DFT results

Crystal & System & Method & Remark & Result \\
\hline
hydroxylated monoclinic HfO2(-111) slab carrying 2.3 bridging and 2.3 terminal OH groups per square nanometer & band of the skeletal bend at C bonded to Mo and O (mixed with the skeletal bend at Mo bonded to five C and O; skeletal bend at O bonded to C and Hf; the highest in wavenumber of 3 such; 2 modes per cell) at the reacting site after the step Mo(CO)6 → Mo(CO)5* + CO, 1.3 nm² cell & rev-vdW-DF2 & such values missed their lab check in r2SCAN+rVV10; the product may have lower forms & intensity-weighted harmonic frequency ΣI_iω_i/ΣI_i 529 cm-1 \\
NH2/NH-terminated β-Si3N4(0001) (6.0 NH2 nm⁻², 6.0 NH nm⁻²) & band of the antisymmetric C-H stretch of CH3 bonded to N (the lower in wavenumber of 2 such; one mode per cell) at the reacting site after the step N-H* + SiMe2(NMe2)2 → N-SiMe(NMe2)2* + CH4, 1.5 nm² cell & rev-vdW-DF2 & such values missed their lab check in r2SCAN+rVV10; the product may have lower forms & harmonic wavenumber 2901 cm-1 \\
amorphous SiO2 surface carrying 4.1 × 10¹⁴ OH/cm² & band of the antisymmetric C-H stretch of CH3 bonded to Si (6 modes per cell) at the reacting site after the step O-H* + SiMe3Cl → O-SiMe3* + HCl, 1.5 nm² cell & rev-vdW-DF2 & such values missed their lab check in r2SCAN+rVV10; one small patch, and a learned potential made the glass; the product may have lower forms & intensity-weighted harmonic frequency ΣI_iω_i/ΣI_i 3009 cm-1 \\
Si(001)-2×1 with all other surface sites capped by H & band of the antisymmetric C-H stretch of CH3 bonded to Ge (2 modes per cell) at the reacting site after the step SiH3CH3(g) → SiH3* + CH3* (at the two atoms of one dimer (bare Ge and bare Ge)), 2.4 nm² cell & rev-vdW-DF2 & the product may have lower forms & intensity-weighted harmonic frequency ΣI_iω_i/ΣI_i 3034 cm-1 \\